First-principles data

| formula | symmetry | system | method | remark | result |
|---|---|---|---|---|---|
| Si | - | Feᵢ, ground-state configuration in each charge state | HSE | - | elastic dipole P at charge 0, with P_ij = P δ_ij (positive for expansion of the host) 0.7 eV |
| 3C-SiC | F-43m, cubic | B_Si, ground-state configuration in each charge state | HSE | not checked against measurements | elastic dipole P at charge -1, Fermi level at the valence band maximum, with P_ij = P δ_ij (positive for expansion of the host) -9.0 eV |